the gas-phase reaction Ge2H6 → GeH2(GeH3) + H by PBE0-D3(BJ) => R(Ge-H_LG) in the reactant, LG = leaving group 1.528 Å, total bond order to the leaving ligand (Wiberg-Mayer analysis) 0.97, relaxed force constant of the breaking bond 267 N/m, q_Bader(leaving ligand) in the reactant -0.34 e, unrelaxed electronic dissociation energy 350 kJ/mol
gas-phase reaction GeH3F → GeH2F + H by PBE0-D3(BJ) => R(Ge-H_LG) in the reactant, LG = leaving group 1.524 Å, total bond order to the leaving ligand (Wiberg-Mayer analysis) 0.94, relaxed force constant of the breaking bond 276 N/m, q_Bader(leaving ligand) in the reactant -0.33 e, unrelaxed electronic dissociation energy 359 kJ/mol